Calculated properties

Task: estimate the HSE result for Al_{Si}-Va_{C} in 4H-carborundum (on the hexagonal site of Si and the quasi-cubic site of C, magnetic moment 0 μB at charge -1 and 1 μB at charge -2, metastable configuration at charge -1) (remark: the spin is unsure; a lower electronic state was found; such energies were too low in their lab check).
Answer: vertical photoionization energy for electron emission from charge state -2 0.66 eV and vertical transition energy for radiative hole capture, initial charge state -2 2.48 eV

Q: What does GGA-PBEsol give for Ni migration by the interstitial mechanism in zinc-blende GaAs (F-43m) (path: the lowest for long-range travel, charge 0) (remark: the same calculation in r2SCAN missed its lab check)?
A: The lowest principal value of the elastic dipole difference, saddle point minus orientation-averaged ground state (positive = expansive) is -2.3 eV, the second-largest eigenvalue of the migration dipole tensor P_sad − ⟨Pgs⟩, ground state averaged over its orientations, positive sign for dilation is -2.2 eV and the maximum eigenvalue of the elastic dipole difference P_saddle − ⟨Pgs⟩, with ⟨ ⟩ the average over orientations (positive = expansive) is 1.3 eV.

Task: estimate the rev-vdW-DF2 result for Al(CH3CH(CH2)CH3)3 adsorbed on Al-terminated θ-CuAl2(001) precovered with 7.1 Cl per nm² (supercell area of 1.83 nm²) (remark: the surface itself rearranges; it may split as it lands).
Answer: length of the longest Al-C bond within the adsorbed species 2.02 angstrom and maximum C–C bond distance in the adsorbate 1.54 angstrom

Task: estimate the HSE06 on r2SCAN+rVV10 geometries result for non-polar orthorhombic HfO2 (space group Pbcn) doped with 6.25 cat.% Y and charge-balanced by oxygen vacancies on 1.56% of oxygen sites (polar-phase (001) in-plane lattice, ε∥ = -2%, this phase in its lowest-energy epitaxial orientation, single quasirandom Hf30Y2O63 supercell) (remark: not checked against measurements).
Answer: offset of the highest occupied level from that of the polar Pca2_1 film, aligned at the anions -0.33 eV and lowest unoccupied level relative to that of the polar Pca21 film, aligned at the anions -0.26 eV

Task: estimate the r2SCAN+rVV10 result for an O vacancy near the interface between amorphous SiO2 and monolayer MoS2, SiO2 on top (z = 1.8 Å into amorphous SiO2, with z = 0 at interface 1) (remark: one site in one model; shallow levels aren't counted; includes a wider rearrangement of the stack).
Answer: stable charge state with the Fermi level at the VBM of monolayer MoS2 2 e and stable defect charge at EC − EF = 0 in 1L MoS2 0.00 e

Task: estimate the HISS result for Si_Hf point defect close to the interface of amorphous HfO2 on amorphous InGaZn4O7 (within a-HfO2, 2.5 Å beyond interface 1, first shell of 7 O) (remark: one site in one model; a metastable level in HSE06; includes a wider rearrangement of the stack; not converged with the cell's size; the same calculation in HSE06 missed its lab check).
Answer: (+1/0) charge transition level above the VBM of amorphous InGaZn4O7 1.84 eV

Task: estimate the r2SCAN molecular dynamics result for one impact of a neutral 5 eV H atom on self-supported h-BN sheet one atomic layer thick (normal incidence, on a line 0.71 Å from B and 0.73 Å from N, both at the top, slab at 0 K, depth measured down from the highest host atom, negative above it) (remark: one trajectory, not a mean).
Answer: kinetic energy of the projectile at t = 0.3 fs 5.04 eV, kinetic energy of the projectile at t = 2.3 fs 4.98 eV, kinetic energy of the projectile at t = 4.4 fs 4.53 eV, kinetic energy of the projectile at t = 6.7 fs 2.69 eV, kinetic energy of the projectile at t = 8.5 fs 0.11 eV and kinetic energy of the projectile at t = 11.5 fs 2.41 eV

Task: estimate the r2SCAN+rVV10 result for a two-dimensional TiOI2 monolayer with the NbOI2-type lattice (antipolar configuration, cell rows with alternating polarization, in-plane lattice fixed to the polar form) (remark: not checked against measurements).
Answer: E − E_polar 1.3 meV per 8-atom cell